| Compound | System | Functional | Al-Cl distance (bond that the reaction forms) [Å] | Al-Cl Mayer bond order (bond that the reaction forms) |
|---|---|---|---|---|
| prereaction complex for the ligand exchange WH$_3$(O)Cl(g) + AlH$_3$(g) → WH$_4$(O)(g) + AlH$_2$Cl(g) | singlet | ωB97X-V | 4.24 | 0.00 |
| intermediate structure of the gas-phase ligand exchange VCl$_4$ + Al(N(CH$_3$)$_2$)3 ⟶ V(N(CH$_3$)$_2$)Cl$_3$ + Al(N(CH$_3$)$_2$)2Cl | doublet, with both the old and the new bonds, off the path | ωB97X-D3(BJ) | 2.20 | 0.78 |
| prereaction complex for the ligand exchange WH$_2$Cl$_4$(g) + AlH$_3$(g) → WH$_3$Cl$_3$(g) + AlH$_2$Cl(g) | singlet | ωB97X-D3(BJ) | 3.43 | 0.00 |
| the reactant complex of the gas-phase ligand exchange WH(O)2Cl + AlH3 → WH2(O)2 + AlH2Cl | singlet | ωB97X-D3(BJ) | 3.95 | 0.00 |